Computed values

crystal & symmetry & case & theory & remark & result \\
\hline
H$_2$O$_2$* → 2 OH* on O-precovered Rh(111) (11.9 O/nm²) & - & 1.01 nm² of surface per periodic cell & harmonic transition-state theory on RPBE//rev-vdW-DF2 & any barrier to entering the layer is left out & log10 of the reactive sticking coefficient at 300 °C, neglecting site blocking by the layer -6.7 \\
clean monoclinic HfO$_2$(001) surface & - & Cl atom (bonded to Ti, and to Hf of the surface) of intact adsorbed TiCl4, coverage 0.95 × 10¹⁴ cm⁻² & HSE06 ΔSCF on r²SCAN+rVV10 geometries & its lab check passed, but had no case like this; the surface is metastable, as it has a lower form; at best metastable, as a reacted form is lower & E$_B$(Cl 2p3/2) (adsorbate-free surface E$_{vac}$ = 0, calibrated to one experimental line) 204.98 eV \\
corundum (Al$_2$O$_3$) & - & point defect In$_\text{Al}$, overall spin moment 0 μB when the defect charge is 0, 1 μB when it is -1 & HSE06 & one charge is never the lowest (negative U); such values missed their lab check & E$_{rel}$ (q = 0, from the q = -1 geometry) 1.61 eV; electron–phonon coupling strength (Huang–Rhys factor) in charge state 0, from the geometry of charge state -1 35; ħω_eff, charge state q = 0, along the 0/-1 configuration coordinate 39 meV; ħω_eff, charge state q = -1, along the 0/-1 configuration coordinate 37 meV; FWHM at 0 K of the luminescence from hole capture by a centre of charge -1 0.70 eV \\
GaSb (F-43m) with Cd on 1.56% of the Ga sites (2.7×10²⁰ cm⁻³) & - & periodic array of neutral dopants, at the undoped r2SCAN+rVV10 lattice, no spin-orbit coupling & LAK on r²SCAN geometries & the same calculation in HSE06 missed its lab check & calculated E$_g$(doped) − E$_g$(undoped), taken between host-like band edges -0.036 eV \\
vanadium and nitrogen co-doped monoclinic HfO$_2$ (P21/c) with cation-site and anion-site dopant fractions of 12.5% and 6.25% respectively & - & fully relaxed Hf$_{28}$V$_4$O$_{60}$N$_4$ supercell, one special quasi-random structure & HSE06 & not checked against measurements & mean optical dielectric constant 4.56 \\
amorphous InGaZnO_x (In/Ga/Zn molar ratio 1/3/6) & - & Ga atom (bonded to 4 O at 1.85 to 1.91 Å), pristine, quenched model 5 & LAK on r²SCAN geometries & such values missed their lab check; a learned potential made the glass & gallium-71 quadrupolar coupling C_Q 14.4 MHz \\
GaAl$_3$P$_4$ & P$\bar{4}$3m & point defect W$_\text{i}$, chemically ordered alloy & HSE06 & a lower state may be missing; this method missed its lab check on levels & FWHM at room temperature of the luminescence from hole capture by a centre of charge 0 0.23 eV \\
hydroxylated ZrO$_2$ (monoclinic) (001), 7.5 bridging OH/nm^2 & - & reaction O-H* + Ta(NMe2)5 → O-Ta(NMe2)4* + HNMe2 (first ligand exchange), cell cross-section 1.07 nm² parallel to the surface & rev-vdW-DF2//r²SCAN+rVV10 & r2SCAN+rVV10 missed its lab check on barriers; crowded by its periodic images & ΔE‡ (from the adsorbed state) 0.23 eV; ΔE$_{TS}$ with reactants at infinite separation as reference -0.68 eV; reverse activation energy from the adsorbed products 0.71 eV \\
SiO2 on Si(110) & - & Si atom (bonded to 1 B at 2.07 Å and 3 Si at 2.36 to 2.40 Å; bonded to the added B; 0.8 Å into the Si from the interface) at a Si dangling bond (backed by two O and one Si) with B in place of the Si (charge 0; 1.0 Å into the amorphous SiO2 from the interface) in a stack & HSE06 & one small model of the interface & net charge on Si from ground-state IAO population analysis -0.05 e \\
amorphous InGaZnO_x (In/Ga/Zn molar ratio 10/1/1) & - & Zn atom (bonded to 4 O; 3.53 Å from the defect) at an O vacancy holding one H (charge +1; as H on metal; the missing O was bonded to 3 In and 1 Zn; nearest metals In at 2.2 Å, In at 2.3 Å, Zn at 2.7 Å, In at 2.7 Å and Zn at 3.6 Å) & r2SCAN & not checked against measurements; a learned potential made the glass; without the cell's charged background, about 0.2 eV higher per unit of positive charge; with the core hole its sign may differ & Zn 1s XPS binding energy shift (initial-state approximation) referenced to the mean of all Zn sites in the defect-free film 0.20 eV; initial-state Zn 1s core-level shift (CLS) from the same atom's binding energy in the pristine structure -0.13 eV \\
Ni$_2$Al$_3$ & P$\bar{3}$m1 & vacancy-mediated migration of molybdenum, substitutional on the Ni site, paired with V_Ni & r2SCAN & - & Bader charge on Mo in the most stable configuration -2.61 e; m_Mo, lowest-energy state 0 μB; defect-induced volume change upon relaxation, lowest-energy state 6.9 Å^3; shortest Mo-Al distance in the lowest-energy state 2.53 Å; shortest Mo-Ni distance in the lowest-energy state 2.85 Å \\
amorphous In-Ga oxide (In:Ga = 1:2) & - & O atom (bonded to 1 In and 3 Ga; 2.91 Å from the defect) at an O vacancy holding one H (charge +1; as H on metal; the missing O was bonded to 3 In and 1 Ga; nearest metals Ga at 1.9 Å, In at 2.1 Å, In at 2.3 Å, In at 2.7 Å and In at 3.6 Å) & r2SCAN & such values missed their lab check; a learned potential made the glass; the sign means little, as η is near 1 & oxygen-17 quadrupolar coupling C_Q -4.12 MHz; η (EFG) 0.95 \\
GaN & - & nearest-neighbor F$_\text{N}$–Mn$_\text{Ga}$ pair, ground-state configuration in each charge state & DD-r²SCAN & not checked against measurements & lowest eigenvalue of the elastic dipole tensor in charge state -1, with the Fermi level at the VBM (positive for lattice expansion) 4.1 eV; intermediate principal value of the elastic dipole tensor (positive = expansive) for charge state -1, Fermi level at the VBM 8.8 eV; largest eigenvalue of the defect force-dipole tensor at charge -1, with the Fermi level at the valence band edge (positive when the defect expands the lattice) 19.2 eV \\
α-cristobalite SiO$_2$(101) surface with 4.9 single silanol groups per nm² & - & band of the Si-O stretch of OH bonded to Si (mixed with the motion of the slab's own bonds; bend of OH bonded to Hf and Si; 6 modes per cell) at the reacting site after the step O-H* + Hf(OiPr)4 → O-Hf(OiPr)3* + iPrOH, cell covering 1.6 square nanometres & rev-vdW-DF2 & the product may have lower forms & average length of the bonds undergoing the stretching vibration 1.632 Å \\
a-GaZnO (Ga:Zn = 5:1) & - & O atom (neighbours Ga at 1.87 Å (which has 4 O), Ga at 1.95 Å (5 O), Ga at 2.02 Å (5 O)), no defects, quench #8, broadening = 1 eV, energy calibrated to expt. ZnO peak & r²SCAN with a full core hole & not checked against measurements; a learned potential made the glass & O K-edge XANES peak height (absolute cross section, peak 1 of 4) 1.48 Mb; O K-edge XANES peak height (absolute cross section, 2nd of 4 peaks) 0.70 Mb; O K-edge XANES intensity at the top of peak 3 of 4 (as a cross section) 0.57 Mb; O K-edge XAS peak cross-section (peak 4 of 4) 0.48 Mb \\
bare Ta(110) & - & surface Ta atom (bonded to H and 10 Ta, and to C and Si of the adsorbate; 0.2 Å above the adsorbate-free surface's top heavy atom) beside reacted SiHMe3 (split into C3H9Si (on Ta) and H (on Ta)), coverage 0.81 per nm² & r²SCAN ΔSCF on r²SCAN+rVV10 geometries & its lab check passed, but had no case like this; other products may be lower & Ta 4f7/2 binding energy (referenced to the Fermi level, calibrated to one measured line) 22.10 eV; ΔBE(Ta 4f7/2) vs. the substrate peak 0.54 eV; Ta 4f7/2 initial-state shift vs. the substrate line 0.63 eV; final-state term of ΔE$_B$(Ta 4f7/2) relative to the substrate peak -0.09 eV \\
(01$\bar{1}$2) facet of InF$_3$ & - & ligand transfer F* + GaCl3 → Cl* + GaFCl2, which hands Cl to a top In atom (originally bonded to 6 F), simulation cell with a 1.17 nm² cross-section parallel to the surface & RPBE//r²SCAN+rVV10 & not checked against measurements & energy of the most stable bound state found, relative to the separated reactants -1.10 eV; reaction energy from the strongest-bound state located to the separated products 1.22 eV \\
zinc-blende ZnS & F$\bar{4}$3m & diffusion of interstitial helium, path: the lowest for long-range travel, charge 0 & HSE06 & not checked against measurements & migration energy 0.66 eV; activation volume for migration (positive when the barrier increases with pressure) 2.6 Å^3; ∂E$_m$/∂ε$_{biax}$ in the (001) plane, tensile strain positive -10 meV/%; smallest signed change in migration barrier per unit tensile strain over all orientations, uniaxial stress along [110] -20 meV/%; max. dE_m/dε over orientations (uniaxial stress ∥ [110], tensile ε > 0) 10 meV/% \\
a-InGaZnO$_4$ at a low density of 5.53 g/cm³ & - & In atom (neighbours O at 2.09, 2.15, 2.18, 2.20, 2.25 and 2.26 Å; nearest metal Ga at 2.79 Å; 4.91 Å from the defect) at an O vacancy with one H 2.4 Å away (charge 0; as H on metal; the missing O was bonded to 2 In and 1 Zn; the metals nearest to the vacant site are In at 1.9 Å, In at 2.3 Å, Zn at 2.4 Å, In at 3.2 Å and Zn at 3.3 Å) & LAK on r²SCAN geometries & a learned potential made the glass; this form is never the stable one in HSE06 & N$_s$↑ − N$_s$↓ in the atom's PAW sphere 0.002 electrons; atomic p spin population (PAW sphere) 0.000 electrons; atomic d spin population ρ$_d$ within the PAW radius 0.001 electrons \\
a-GaZnO (Ga:Zn = 1:1) & - & Ga atom (neighbours O at 1.84, 1.85, 1.89 and 1.94 Å; nearest metal Zn at 3.00 Å; 4.5 Å from the defect) at an O vacancy holding one H (charge 0; as H on metal; the missing O was bonded to 1 Ga and 3 Zn; nearest metals Zn at 1.9 Å, Zn at 2.1 Å, Ga at 2.1 Å, Zn at 3.0 Å and Ga at 3.3 Å) & LAK on r²SCAN geometries & a learned potential made the glass; the structure isn't a minimum in HSE06; it may ionize in a larger cell; this form is never the stable one in HSE06 & N$_s$↑ − N$_s$↓ in the atom's PAW sphere 0.007 electrons; atomic p spin population (PAW sphere) 0.001 electrons; atomic d spin population ρ$_d$ within the PAW radius 0.000 electrons \\
heavily scandium-doped GaN (P63mc, 2.78% of the gallium replaced, 1.2×10²¹ dopant atoms/cm³) & - & periodic dopants in charge state q = 0, undoped lattice parameters from r2SCAN, w/o SOC & LAK on r²SCAN geometries & not checked against measurements & conduction band velocity normalized to the undoped band's at the level one electron per dopant would reach (corrected for the dopant array's band folding) 0.99; unfolded conduction band (CB) weight at the Fermi level for an electron density equal to the dopant density 97 %; fraction of conduction-band weight on scandium at the level one electron per dopant would fill to 1.1 %; projection of the pristine host conduction band onto the atom the dopant replaces, at the Fermi energy assuming one electron per dopant 1.0 % \\
nitrogen interstitial close to the SiO$_2$/Si$_3$N$_4$ interface & - & interface 2, 1.1 Å into a-SiO$_2$, charge +1: bonded to 1 N + 1 Si, charge -3: bonded to 3 Si & HSE06 & one site in one model; a metastable level; includes a wider rearrangement of the stack; the defect moves or rebonds away from this site; not converged with the cell's size; an unsure charge correction; this method missed its lab check & (-2/-3) charge transition level above the a-Si$_3$N$_4$ VBM 2.15 eV; E$_C$ − E$_t$ (-2/-3, a-Si$_3$N$_4$) 2.30 eV; (-2/-3) charge transition level above the a-SiO$_2$ VBM 4.48 eV; E$_C$ − E$_t$ (-2/-3, a-SiO$_2$) 2.99 eV \\
superlattice of alternating (111) layers of perovskite BaTiO$_3$ and BaZrO$_3$ & - & 2 and 2 cation planes in turn, stress-free, space group Cm, pseudocubic axes a ≤ b ≤ c & r²SCAN+rVV10 & not checked against measurements & unit cell parameter a 4.088 Å; length of lattice vector b 4.088 Å; unit-cell dimension c 4.096 Å; V$_{cell}$/Z 68.45 Å^3; ⟨B–X–B⟩ angle (B = octahedral cation, X = bridging anion) 177.4 °; max. cell-angle deviation from 90° 0.1 ° \\
Si DB backed by three Si atoms near the Si(001)/HfSiO$_4$ interface & - & 0.5 Å into the Si from interface 2, the lower (001) face of Si against HfSiO4, total charge 0, reaction: Si• + HF → Si-F + H & r²SCAN + harmonic transition-state theory & one path at one site in one model; the released atom ends up bonded, not free; only H's modes are counted; no tunnelling; not checked against measurements & ratio of forward rate constants for H and D, k$_f$(H)/k$_f$(D), at 125 °C 4.7; ratio of forward rate constants for H and D, k$_f$(H)/k$_f$(D), at 400 °C 2.5; k$_H$/k$_D$ for the reverse reaction at 125 °C 2.3; k$_H$/k$_D$ for the reverse reaction at 400 °C 1.7 \\